Compound; Symmetry; experiment; Theory; Remark; Result
Ge3Ni2Ta5; Cmc21; -; r2SCAN; -; formation energy per atom -0.33 eV atom⁻¹
NaEu2InS4; I-42m; -; r2SCAN+rVV10; the magnetic order is undecided; magnetization M 1.75 Bohr magnetons per atom
F4PdRb; C2/c; -; r2SCAN; -; volume 16.0 Å^3/atom
mercury tungstate; C2/c; density = 9.212 g/cm³ (monoclinic); PBE; -; "crystallographic density Dx 8.52 g cm⁻³; energy above the lowest-energy combination of other phases -2 meV per atom; E_coh 5.06 eV atom⁻¹"
BFe2O4; Fd-3m; -; PBE; -; "crystallographic density Dx 5.09 g cm⁻³; energy above the lowest-energy combination of other phases 218 meV per atom; E_coh 5.50 eV atom⁻¹; DOS at the Fermi level 0.35 per eV per atom"
CdO4Y2; Fd-3m; -; HSE06; -; computed E_gap 4.11 eV
Mn2NiO6Os; P21/c; -; r2SCAN+U; -; computed E_gap 0.00 eV
Cl6Cs2MnPd; I4/mmm; -; r2SCAN+U+rVV10; -; "crystallographic density Dx 3.95 g cm⁻³; energy above the lowest-energy combination of other phases 40 meV per atom"